Computed values

| Crystal | Symmetry | Method | Result |
|---|---|---|---|
| ThBr3Cl | C2/m | r²SCAN+rVV10 | valence-band hole effective mass at an angle of 19° to a 0.99 m0; hole mass along the b-axis 1.2 m0; valence-band hole effective mass at an angle of 19° to the reciprocal axis c* 4.4 m0 |
| MoO9Sr3Ti2 | C2/m | r²SCAN+U | CBM effective mass 0.65 m0 |
| CaF2HK | P4/mmm | r2SCAN | number of 3p electrons per potassium atom in filled states 6.0; barycentre of the filled part of the K 3p band referenced to the valence band edge Ev -13.02 eV; number of 1s electrons per hydrogen atom in filled states 1.6; barycentre of the filled part of the H 1s band referenced to the valence band edge Ev -0.69 eV; number of 2p electrons per fluorine atom in filled states 5.8; barycentre of the filled part of the F 2p band referenced to the valence band edge Ev -3.70 eV |
| AgCl6Li2Rh | R3 | r²SCAN shifted to the HSE06 gap | no(589 nm) 2.22; c-axis refractive index at 589 nm 2.26 |